Calculations on a polar o-phase (Pca21) HfO$_2$ (001) film with 6 layers of metal ions and vacuum on both sides (c as the polar axis, uptake of 2 H$_2$O per surface plus transfer of 1 H⁺ from the positive to the negative surface, cell area 26 Å²) with one-shot HSE06 on r2SCAN+rVV10 orbitals and geometries (remark: not checked against measurements; sensitive to the arrangement of H; the k-mesh can miss a band edge) yield an electron affinity E$_{vac}$ − E$_C$ (bulk E$_C$, surface with positive bound polarization charge) of 0.57 eV and a bulk-based EA of the negatively polarized surface of -0.19 eV.
With one-shot HSE06 on r2SCAN+rVV10 orbitals and geometries, we obtain for a free-standing ZrO$_2$ slab (parent phase: tetragonal P42/nmc, orientation: (101), cation layers: 5) (Miller indices referred to a 3.6 × 3.6 × 5.2 Å cell, 2 H$_2$O adsorbed per 45 Å² surface cell on each side) (remark: not checked against measurements; sensitive to the arrangement of H; the k-mesh can miss a band edge) an E$_{vac}$ − E$_{CBM}$(bulk) averaged over both faces of 1.90 eV.
With HSE06 on r2SCAN+rVV10 geometries, we obtain for a polar o-phase (Pca21) Hf$_{0.5}$Zr$_{0.5}$O$_2$ (100) film with 6 layers of metal ions and vacuum on both sides (pristine surfaces, 1×2 lateral cell, c-axis polarization, Hf and Zr occupying alternate cation planes) (remark: not checked against measurements; the k-mesh can miss a band edge) an electron affinity E$_{vac}$ − E$_C$ (bulk E$_C$, surface with positive bound polarization charge) of 2.91 eV and a bulk-based EA of the negatively polarized surface of 3.10 eV.